DFT results

1. monoclinic HfO2 (space group P21/c), Lu on Hf's site, charge +1, spin 1, about C1 symmetry, nucleus: O with 2 Hf at 2.14 to 2.17 Å and 1 Lu at 2.35 Å, with the most spin: DFT-HSE06 (remark: a lower, rearranged state exists) principal ¹⁷O hyperfine value (smallest in size) 38.0 MHz, principal ¹⁷O hyperfine value (middle in size) 38.3 MHz, principal ¹⁷O hyperfine value (largest in size) -142 MHz, core-polarization part of the isotropic ¹⁷O hyperfine coupling 50.9 MHz
2. β-Ga2O3 (space group C2/m), C on O's site next to C on O's site, charge +1, spin 1/2, on the O site with 3 Ga at a mean 1.91 Å and the O site with 3 Ga at a mean 1.91 Å, about Ci symmetry, nucleus: O with 3 Ga at 1.83 to 1.92 Å, 2.9 Å from the atom with the most spin, mean of 2 alike: DFT-HSE06 principal ¹⁷O hyperfine value (smallest in size) -4.77 MHz, principal ¹⁷O hyperfine value (middle in size) -4.92 MHz, principal ¹⁷O hyperfine value (largest in size) -11.4 MHz, core-polarization part of the isotropic ¹⁷O hyperfine coupling 1.50 MHz
3. alpha-quartz O2Si (space group P3221), pair made of a substitutional tin impurity at the silicon site and a substitutional tin impurity at the silicon site (Sn_Si–Sn_Si), charge -1, spin 1/2, about C1 symmetry, nucleus: O with 1 Si at 1.59 Å and 1 Sn at 1.95 Å, 3.35 Å from the atom with the most spin: DFT-HSE06 (remark: a lower, rearranged state exists) principal ¹⁷O hyperfine value (smallest in size) -15.3 MHz, principal ¹⁷O hyperfine value (middle in size) -15.6 MHz, principal ¹⁷O hyperfine value (largest in size) -28.3 MHz, core-polarization part of the isotropic ¹⁷O hyperfine coupling 3.00 MHz
4. α-Al2O3 (space group R-3c), substitutional niobium impurity at the aluminum site (Nb_Al), charge +1, spin 1/2, about C1 symmetry, nucleus: O with 3 Al at 1.86 to 2.03 Å and 1 Nb at 2.09 Å, 2.09 Å from the atom with the most spin: DFT-HSE06 principal ¹⁷O hyperfine value (smallest in size) 0.76 MHz, principal ¹⁷O hyperfine value (middle in size) 1.29 MHz, principal ¹⁷O hyperfine value (largest in size) -12.6 MHz, core-polarization part of the isotropic ¹⁷O hyperfine coupling 2.29 MHz
5. zincblende AsGa, pair made of a substitutional oxygen impurity at the arsenic site and a substitutional silicon impurity at the gallium site (O_As–Si_Ga), charge -1, spin 1/2, about Cs symmetry, nucleus: O with 1 Si at 1.60 Å and 1 Ga at 1.95 Å, part of the defect, 2.95 Å from the atom with the most spin: DFT-HSE06 (remark: this charge is never the stable one; rough, as it's sensitive to the k-mesh) principal ¹⁷O hyperfine value (smallest in size) -0.21 MHz, principal ¹⁷O hyperfine value (middle in size) -1.11 MHz, principal ¹⁷O hyperfine value (largest in size) -7.64 MHz, core-polarization part of the isotropic ¹⁷O hyperfine coupling 2.21 MHz
6. zincite (OZn), pair made of a substitutional sulfur impurity at the oxygen site and a vacancy on the zinc sublattice (S_O–V_Zn), charge +1, spin 1/2, about C1 symmetry, nucleus: O with 1 S at 1.63 Å and 2 Zn at 2.09 to 2.14 Å, 1.63 Å from the atom with the most spin: DFT-HSE06 principal ¹⁷O hyperfine value (smallest in size) 5.28 MHz, principal ¹⁷O hyperfine value (middle in size) 7.30 MHz, principal ¹⁷O hyperfine value (largest in size) -42.7 MHz, core-polarization part of the isotropic ¹⁷O hyperfine coupling 12.7 MHz
7. ZrSiO4 (space group I41/amd), Al on Si's site next to interstitial H, charge +1, spin 1/2, about C1 symmetry, nucleus: O with 1 Al at 1.81 Å and 2 Zr at 2.23 to 2.34 Å, with the most spin: DFT-HSE06 principal ¹⁷O hyperfine value (smallest in size) 75.8 MHz, principal ¹⁷O hyperfine value (middle in size) 77.8 MHz, principal ¹⁷O hyperfine value (largest in size) -299 MHz, core-polarization part of the isotropic ¹⁷O hyperfine coupling 106 MHz
8. zincblende BN, pair made of a substitutional carbon impurity at the nitrogen site and a substitutional oxygen impurity at the nitrogen site (C_N–O_N), charge +1, spin 1/2, about C1 symmetry, nucleus: O with 4 B at 1.61 to 1.67 Å, part of the defect, 2.58 Å from the atom with the most spin: DFT-HSE06 principal ¹⁷O hyperfine value (smallest in size) 0.20 MHz, principal ¹⁷O hyperfine value (middle in size) 1.01 MHz, principal ¹⁷O hyperfine value (largest in size) 1.63 MHz, core-polarization part of the isotropic ¹⁷O hyperfine coupling 0.25 MHz